Calculated properties

At the rev-vdW-DF2 level, PH adsorbed on Mo/Si-terminated tetragonal MoSi2(110) shows a closest P(ads)–Si(surf) contact of 2.23 Å, a closest P(ads)–Mo(surf) contact of 2.75 Å and an adsorbate P–H bond length of 1.43 Å.